Simulation summary

Q: What does PBEsol give for Ce4N2Se3 (space group C2/c)?
A: The formation energy per atom is -1.72 eV atom⁻¹.

Q: What does PBEsol give for Sr2Pt3ZnGe4 (space group P-4m2)?
A: The formation energy per atom is -0.73 eV atom⁻¹.